Calculated properties

Crystal & System & Functional & Remark & Result \\
\hline
gaseous Ru(allyl)Cl(CO) & name: (allyl)(carbonyl)chlororuthenium & binary-encounter-Bethe (BEB) theory on G0W0 levels//ωB97X-D3(BJ) & not checked against measurements & maximum total ionisation cross section by electron impact 20.4 Å²; electron impact energy at maximum σ_ion 75 eV \\
gaseous Ge(hmds)(OH) & name: (bis(trimethylsilyl)amido)(hydroxo)germanium & binary-encounter-Bethe (BEB) theory on G0W0 levels//ωB97X-D3(BJ) & this method missed its lab check & maximum total ionisation cross section by electron impact 34.3 Å² \\
gaseous InCl2(PH3) & name: dichloro(phosphine)indium & binary-encounter-Bethe (BEB) theory on Hartree-Fock orbitals with an ωB97M-V threshold & this method missed its lab check & maximum total ionisation cross section by electron impact 14.8 Å² \\
gaseous TiCl2(NEtMe) & name: dichloro(ethylmethylamido)titanium & binary-encounter-Bethe (BEB) theory on G0W0 levels//ωB97X-D3(BJ) & not checked against measurements & maximum total ionisation cross section by electron impact 21.7 Å²; electron impact energy at maximum σ_ion 72 eV \\
gaseous Te(OH)2 & name: dihydroxotellurium & binary-encounter-Bethe (BEB) theory on Hartree-Fock orbitals with an ωB97M-V threshold & this method missed its lab check & maximum total ionisation cross section by electron impact 8.00 Å² \\
gaseous SiH(NMe2) & name: (dimethylamido)hydridosilicon & binary-encounter-Bethe (BEB) theory on G0W0 levels//ωB97X-D3(BJ) & this method missed its lab check & maximum total ionisation cross section by electron impact 12.6 Å² \\
gaseous Ge(O)Me & name: methyloxogermanium & binary-encounter-Bethe (BEB) theory on Hartree-Fock orbitals with an ωB97M-V threshold & this method missed its lab check; its ionization threshold is unsure & maximum total ionisation cross section by electron impact 7.40 Å² \\
gaseous RuF3(NH2) & name: amidotrifluororuthenium & binary-encounter-Bethe (BEB) theory on G0W0 levels//ωB97X-D3(BJ) & not checked against measurements; a ground state's spin is unsure & maximum total ionisation cross section by electron impact 11.3 Å²; electron impact energy at maximum σ_ion 101 eV \\